Compound; Space group; Case; Functional; Result
AuNi₄Sc; F-43m, #216; +2.4% uniaxial strain along [111]; DFT-PBEsol; "D(E) averaged from about 0.2 eV below to about 0.2 eV above EF 1.079 states/eV per atom; elastic strain energy 5.355 meV/atom; uniaxial stress (tension positive) 5.584 GPa"
HgCd₃SeS₂Te; Cm, #8; -; DFT-PBEsol; "Voigt–Reuss–Hill shear modulus 14.66 GPa; E_Hill 40.11 GPa; highest phonon frequency at q = 0 for the cell used in the calculation 262.0 cm⁻¹; enthalpy of mixing ΔH_mix from the Cm end members Cd₃HgSe₃Te and Cd₃HgS₃Te -0.012 meV/atom; Poisson's ratio (Hill) 0.368; longitudinal acoustic velocity (polycrystalline average) 3.415 km/s"
MnSn4; Fmmm; -; PBEsol+DMFT; "maximum dynamically screened moment of a d shell in the paramagnetic state 2.480 μB; largest equal-time local magnetic moment of any d shell 2.868 μB"
V4C; I41/amd; -; HSE03+SOC; computed band gap 0.0 eV